Calculations on an O atom (bonded to 1 In, 1 Ga and 2 Zn; 3.71 Å from the defect) at an O vacancy holding one H (charge +1; as H on metal; the missing O was bonded to 1 Ga and 2 Zn; nearest metals Ga at 1.7 Å, Zn at 1.8 Å, Zn at 2.4 Å, Zn at 3.3 Å and Zn at 3.4 Å) in low-density a-InGaZnO4 (ρ = 5.53 g/cm³) with HSE06 on r2SCAN geometries (remark: such values missed their lab check; a learned potential made the glass) yield a ¹⁷O quadrupole coupling constant (C_Q) of -2.67 MHz.
Calculations on the hcp Ru(0001) / one sheet of graphene / hcp Ru(0001) junction (listed from the bottom up, matched at 13:16:13 surface cells, strained by up to 0.5%, each crystal's close-packed rows turned from the last one's by 14° then 14°, taking the sheet's zigzag rows) with r2SCAN + Landauer transport (remark: this method missed its lab check on sharp joins of pure metals; an idealized interface; a layer is distorted or partly rebuilt) yield an area-specific resistance of 2.42 fΩ m², a mean electron reflection probability of 80.3 % and a Landauer conductance per unit area of 0.3315 ×10¹⁵ S/m².
Calculations on rutile TiO2 with 1 Ti replaced by B and 1 interstitial hydrogen in a supercell of 8 formula units (lowest arrangement found, stress-free, space group P1, the ideal rutile cell's axes a ≤ b) with PBEsol on r2SCAN+rVV10 geometries (remark: not checked against measurements) yield a mean Z*_aa(B) of 3.36 e, an average Z*_bb(B) of 1.47 e, an avg. B Born effective charge (BEC, cc component) of 3.63 e, a mean Z*_aa(Ti) of 5.67 e, an average Z*_bb(Ti) of 5.72 e and an avg. Ti Born effective charge (BEC, cc component) of 6.92 e.
With r2SCAN-D4//ωB97X-D3(BJ), we obtain for the gas-phase dissociative electron attachment e⁻ + AsH2(OEt) → AsH2 + OEt⁻ (remark: not checked against measurements) a thermodynamic energy threshold E_thr at 0 K of 1.09 eV.
Calculations on polar orthorhombic (Pca21) ZrO2 with S on 6.25% of the anion sites (stress-free, Zr32O60S4 cell) with r2SCAN+rVV10 yield a direction-averaged clamped-strain static permittivity of 28.6, an ε_11^S (static, a = long axis) of 23.8, a static dielectric constant along b at fixed strain of 28.1 and a low-frequency dielectric constant along [001], the polar axis, at constant strain of 33.8.
With ωB97M-V without VV10//ωB97X-D3(BJ), we obtain for gaseous InH(NH2) (name: amidohydridoindium) a permanent electric dipole moment of 0.68 D.
With r2SCAN+rVV10 on rev-vdW-DF2 geometries, we obtain for an ordered monolayer of the phosphonic acid C6H7O3P (R-PO(OH)2 → RPO3H* + ½ H2, R = phenyl) on unmodified copper (111) (5.21 molecules per nm², 2 per cell) (remark: this kind of calculation missed its lab check; such changes were mostly too negative) a work function difference (coated minus uncoated) of -1.43 eV.
Calculations on the aqueous cleavage of the Si-Si bond of SiH(NH2)2-SiH3 (a cluster model of silicon-rich nitride) by OH⁻ (3 further explicit waters, etchant at 1 mol/L, associative path) with LC-ωPBE-D3(BJ)/SMD//B3LYP-D4 (remark: this method missed its lab check) yield a ΔG of the reactant complex vs. separated reactants (25 °C) of 37.6 kJ/mol, a G_rel of the 1st TS (forming Si–O bond, 25 °C, zero at separated reactants) of 49.3 kJ/mol, a G_rel of the 1st intermediate (adduct, T = 25 °C, referenced to separated reactants) of 28.0 kJ/mol, a ΔG(TS2, Si–Si cleavage) vs. separated reactants at 25 °C of 44.8 kJ/mol, a G(INT2) − G(separated reactants) at 25 °C (bond broken, new group on the center) of 8.1 kJ/mol and a Gibbs free energy change at 25 °C from the isolated reactants to the third transition state (transfer of hydrogen) of 14.0 kJ/mol.